First-principles data

With PBE, we obtain for Ho4Ni3Al16 (P4/mmm) a mean atomic volume of 17.6 Å³/atom.
Calculations on CuCo2Ni (I4/mmm) with SevenNet-l3i5 (machine-learned potential) yield a mean atomic volume of 11.1 Å³/atom.